Computed values

Cu2As (space group Fm-3m) was studied in hybrid DFT (HSE06), where its lowest zone-centre optic mode frequency (negative when imaginary) equals 125.2 cm⁻¹.
Within PET-OMat-S (machine-learned potential), α-VIr (space group No. 65) ([010] axis strained by +2.4%, remaining dimensions unchanged) is found to have a lowest zone-centre optic mode frequency (negative when imaginary) of 100.2 cm⁻¹.
Within PET-OMat-S (machine-learned potential), Tl2S (space group P-3m1) is found to have a lowest zone-centre optic mode frequency (negative when imaginary) of 39.64 cm⁻¹.
Within rVV10, NbMoSe3Te (space group No. 156) (biaxial ε_∥ = -3%, (0001) plane) is found to have a lowest zone-centre optic mode frequency (negative when imaginary) of 22.35 cm⁻¹.